Simulation summary

When the gas-phase dissociation Se(iPr)Cl → SeCl + iPr is calculated with PBE0-D3(BJ)//ωB97X-D3(BJ) (remark: not checked against measurements), the bond dissociation energy at 0 K is 2.47 eV.
When the removal of one chlorine atom from an isolated CuCl(PF$_{3}$) molecule to leave Cu(PF$_{3}$) is calculated with ωB97M-V//ωB97X-D3(BJ) (remark: not checked against measurements), the bond dissociation energy at 0 K is 4.99 eV.
When the removal of one oxygen atom from an isolated PtO(OH) molecule to leave Pt(OH) is calculated with r²SCAN-D4//ωB97X-D3(BJ) (remark: not checked against measurements), the bond dissociation energy at 0 K is 4.84 eV.
When bond scission in a free W(CO)$_{4}$(N$_{2}$) molecule to form W(CO)$_{3}$(N$_{2}$) and CO is calculated with B2GP-PLYP-D3(BJ)//ωB97X-D3(BJ) (remark: not checked against measurements), the bond dissociation energy at 0 K is 1.97 eV.
When the removal of one chlorine atom from an isolated HfCl$_{2}$(OH)$_{2}$ molecule to leave HfCl(OH)$_{2}$ is calculated with r²SCAN-D4//ωB97X-D3(BJ) (remark: not checked against measurements), the bond dissociation energy at 0 K is 5.32 eV.
When the gas-phase dissociation TiCl3(StBu) → TiCl3 + StBu is calculated with r²SCAN-D4//ωB97X-D3(BJ) (remark: not checked against measurements), the bond dissociation energy at 0 K is 2.98 eV.
When the gas-phase dissociation SnH2(PMe3) → SnH2 + PMe3 is calculated with ωB97M-V//ωB97X-D3(BJ) (remark: not checked against measurements), the bond dissociation energy at 0 K is 1.12 eV.
When the gas-phase dissociation TeCl(NEtMe) → Te(NEtMe) + Cl is calculated with CCSD(T)//ωB97X-D3(BJ) (remark: not checked against measurements), the bond dissociation energy at 0 K is 2.73 eV.